DFT results

RuCaO3 (space group I4/mcm, No. 140) by DFT-r2SCAN → net magnetization 0.40 μB per atom